When MgZnO2(Pmc21):Zr_Zn 12.5%, 2.6×10²¹ cm⁻³ (ordered alloy, periodic array of neutral dopants, at the undoped r2SCAN lattice, site symmetry m) is calculated with DFT (r2SCAN) (remark: not checked against measurements; the host is distorted throughout the cell), the average Zr nearest-neighbor distance is 2.066 angstrom, the length of the shortest bond to zirconium is 1.973 angstrom, the d_max(Zr–NN) is 2.149 angstrom, the distance of Zr from the ideal lattice position is 0.29 angstrom and the mean undoped-host bond length at the substitution site is 1.982 angstrom.
We ran DFT-PBEsol on the band of the antisymmetric Si-C stretch of CH3 bonded to Si (mixed with the rock of CH3 bonded to Si; one mode per cell) at the reacting site after the step SiMe3(NMe2) → SiMe3* + NMe2* on bare α-quartz SiO2(0001), closed by siloxane bridges (1.4 nm² cell) (remark: such values missed their lab check in r2SCAN+rVV10; the product may have lower forms) and found that its harmonic vibrational frequency is 660 cm^-1.
When an O atom (bonded to 2 Ga and 2 Zn; 3.50 Å from the defect) at an O vacancy (charge 0; the missing O was bonded to 1 In, 1 Ga and 2 Zn; nearest metals In at 1.5 Å, Zn at 1.8 Å, Ga at 2.0 Å, Zn at 2.5 Å and Ga at 3.6 Å) in amorphous multicomponent oxide with In, Ga and Zn cations in a mole ratio of 1:3:2 is calculated with DFT (r2SCAN) (remark: not checked against measurements; a learned potential made the glass; with the core hole its sign may differ), the O 1s binding energy shift without final-state effects, relative to the O average in the defect-free film is 0.05 eV and the initial-state oxygen 1s core-electron binding energy minus that of the same atom without the defect is 0.13 eV.
When an O vacancy near the interface of amorphous Al2O3 on amorphous SiO2 (0.5 Å into the amorphous SiO2 from interface 1, at a site bonded to 1 Al + 1 Si) is calculated with DFT (r2SCAN) (remark: one site in one model; a metastable level in HSE06; a lower state of another sort isn't counted; the same calculation in HSE06 missed its lab check), the +2/+1 trap level above the valence band edge of amorphous Al2O3 is 1.63 eV.
When the band of the antisymmetric Hf-O stretch of OH bonded to two Hf (the lower in wavenumber of 2 such; one mode per cell) at the reacting site before the step O-HfCl3* + H2O → O-HfCl2(OH)* + HCl (earlier: HfCl4 binds at O-H and loses Cl as HCl) on amorphous HfO2 with 6.7 OH per nm² (1.2 nm² cell) is calculated with rev-vdW-DF2 (remark: one small patch, and a learned potential made the glass), the avg. bond length (stretching bonds) is 2.134 angstrom.
We ran r2SCAN+rVV10 on the reaction NH3(g) → NH2* + H* (dissociative adsorption; NH2 goes to the B atom and H to the N atom) at two bonded surface atoms (bare B and bare N) on unpassivated clean GaN(10-10) surface (A = 1.32 nm² per surface cell) and found that its product-state bond length of the newly formed N–B bond is 1.49 angstrom and its product-state bond length of the newly formed H–N bond is 1.02 angstrom.
We ran DFT (r2SCAN) on an As_Al center in tetragonal ordered In0.5Al0.5P (P-4m2, tetragonal) and found that its number of unpaired electrons per defect of charge +2 is 0.0, its number of unpaired electrons per defect of charge +1 is 1, its number of unpaired electrons per defect of charge 0 is 0.0, its number of unpaired electrons per defect of charge -1 is 1, its μ_As in the PAW sphere at defect charge state q = +1 is 0.08 μ_B and its μ_As in the PAW sphere at defect charge state q = -1 is 0.16 μ_B.
When Ge_Al–F_O in α-Al2O3 (R-3c, rhombohedral) (spin-1/2 center with charge -1 and roughly C1 symmetry) is calculated with PBEsol on HSE06 geometries (remark: this charge is never the stable one), the total spin population on the Al atoms is 0.08 electrons, the total spin population on the F atoms is 0.02 electrons, the total spin population on the Ge atoms is 0.52 electrons and the total spin population on the O atoms is 0.38 electrons.